First-principles data

* TaCl5 on the clean, siloxane-closed (0001) surface of α-quartz SiO2, coverage 0.70 per nm², intact: r2SCAN+rVV10 deformation energy of the surface 0.01 eV, deformation energy of the adsorbate 0.09 eV, interaction energy of the deformed adsorbate and surface -0.52 eV, nonlocal dispersion term of the adsorption energy -0.37 eV, zero-point energy change on adsorption 0.01 eV, highest harmonic wavenumber of the adsorbate 426 cm-1
* OH adsorbate on Si(111) with a complete Si–H termination layer, coverage 0.87 per nm², intact: r2SCAN+rVV10 (remark: a bond of the surface opens) deformation energy of the surface 2.05 eV, deformation energy of the adsorbate 0.00 eV, interaction energy of the deformed adsorbate and surface -4.16 eV, nonlocal dispersion term of the adsorption energy -0.08 eV, zero-point energy change on adsorption 0.13 eV, highest harmonic wavenumber of the adsorbate 3824 cm-1